Simulation summary

[PBEsol ΔSCF on r2SCAN+rVV10 geometries] hydroxylated monoclinic HfO2(-111), with 2.3 terminal OH and 2.3 bridging OH per nm², surface Hf atom (bonded to 7 O; 1.5 Å below the adsorbate-free surface's top heavy atom) beside reacted Ta(NtBu)(NEt2)3 (turned into C16H40N4Ta (with H from the slab, on O)), coverage 0.57 per nm² (remark: its lab check passed, but had no case like this; other products may be lower; less sure for a transition metal in a compound): core-level Hf 4f7/2 binding-energy shift (relative to the substrate's own line) = -0.21 eV